{"compound": "monoclinic O12 Pb4 Ti1 Zr3", "space_group": "Cm, no. 8", "method": "HSE06 hybrid DFT", "remark": "without LO-TO splitting", "ω_max(Γ) [cm^-1]": 739}
{"compound": "cubic Co1 Mn4 Ni3", "space_group": "Im3̄m, no. 229", "method": "r2SCAN meta-GGA", "computed Eg [eV]": 0.00}
{"compound": "KTlIn2TeSe3", "space_group": "P4/mbm", "method": "r2SCAN+rVV10", "mass density [g/cm3]": 5.95, "decomposition energy (negative if stable) [meV per atom]": 7, "E_coh per atom [eV per atom]": 3.23}
{"compound": "Bi2CoCrO6", "space_group": "R3", "method": "r2SCAN+U", "ΔEf [eV per atom]": -1.53}
{"compound": "orthorhombic Ru1 Y1 Zr1", "space_group": "Pnma, no. 62", "method": "DFT (PBEsol)", "bulk elastic modulus [GPa]": 103}
{"compound": "triclinic Au4 Bi7 O18 Y1", "space_group": "P1, no. 1", "method": "r2SCAN meta-GGA", "high-frequency dielectric constant ε∞ (r2SCAN)": 6.24}
{"compound": "In2Al2Bi3As", "space_group": "Cmm2", "method": "r2SCAN meta-GGA", "remark": "with spin-orbit coupling", "decomposition energy (negative if stable) [meV per atom]": 95}
{"compound": "triclinic Ge1 H2 K2", "space_group": "P1̄, no. 2", "method": "r2SCAN meta-GGA", "shear modulus of elasticity [GPa]": 3, "Young's modulus E [GPa]": 8}
{"compound": "chalcopyrite MgSiP₂", "space_group": "I4̄2d, no. 122", "method": "r2SCAN+rVV10", "ΔEf [eV per atom]": -0.52}
{"compound": "orthorhombic Na2 S3", "space_group": "Cmcm, no. 63", "method": "DD-r2SCANH", "offset of the lowest direct gap above the band gap computed with DD-r²SCANH [eV]": 0.21}
{"compound": "orthorhombic Pb1 S2 Sn1", "space_group": "Pmc2₁, no. 26", "method": "r2SCAN+rVV10", "net spin moment [μ_B/atom]": 0.00}
{"compound": "triclinic F6 Ge1 Hg1", "space_group": "P1̄, no. 2", "method": "DD-r2SCANH with spin-orbit coupling", "offset of the lowest direct gap above the band gap computed with DD-r²SCANH [eV]": 0.00}
{"compound": "monoclinic As2 O8 Pb3", "space_group": "P2₁/c, no. 14", "method": "r2SCAN meta-GGA", "net spin moment [μ_B/atom]": 0.00}
{"compound": "goethite (FeO(OH))", "method": "HSE06 hybrid DFT", "computed lowest direct bandgap [eV]": 3.34}
{"compound": "monoclinic O14 Rh1 Ta5", "space_group": "P2/c, no. 13", "method": "r2SCAN+rVV10", "volume [Å³ per atom]": 11.6}
{"compound": "tetragonal Cu4 K2 O3", "space_group": "I4/mmm, no. 139", "method": "r2SCAN+U", "net spin moment [μ_B/atom]": 0.00}